Computed values

r²SCAN ΔSCF run on amorphous InGaZnO4 of low density (5.24 g/cm³), O atom (neighbours Ga at 1.81 Å (which has 4 O), Zn at 1.87 Å (3 O), Zn at 1.98 Å (4 O)), defect-free, quenched sample 6 (remark: not checked against measurements; a learned potential made the glass) finished: core-level O 1s binding-energy shift (relative to its element's mean in the defect-free film) = 0.26 eV
ωB97M-V//r²SCAN+rVV10 with a CCSD(T) cluster correction run on amorphous SiO2 surface with an OH density of 4.1 nm⁻², etch step (*O)2SiF2 + HF(g) + HF(g) → (*O)SiF3 + *OH + HF(g) (HF breaking the Si-O back bond, with a second HF as the proton's relay; once the site has reacted with 1 HF), Si site with initial d(Si–F) = 1.57, 1.58 Å and d(Si–O) = 1.59, 1.61 Å, 1.45 nm² supercell (remark: r2SCAN+rVV10 missed its lab check on barriers; one patch of a glass that a learned potential made; one site of one small amorphous model; the surface is metastable, as it has a lower form) finished: activation barrier (from the adsorbed state) = 1.49 eV, transition-state energy (relative to the separated reactants) = 0.33 eV, reverse barrier (from the adsorbed products) = 1.41 eV
r²SCAN with semicore states run on amorphous indium gallium zinc oxide with an atomic ratio of In:Ga:Zn = 1:3:2, O atom (bonded to 2 Ga and 1 Zn at 1.82 to 1.98 Å), quenched, defect-free, sample ID 4 (remark: such values missed their lab check; a learned potential made the glass) finished: quadrupole coupling C_Q of ¹⁷O = 4.70 MHz
HSE06-D3(BJ)//r²SCAN+rVV10 run on 2×1-reconstructed Ge(001), otherwise H-terminated, reaction Ge2H6(g) → GeH3* + GeH3* (dissociative adsorption; GeH3 goes to the Sn atom and GeH3 to the Ge atom) at the two atoms of one dimer (bare Ge and bare Sn), surface supercell of 2.56 nm² (remark: not checked against measurements; other bonds change too; the product isn't quite the equation's) finished: reaction energy (from the separated reactants to the product) = -0.65 eV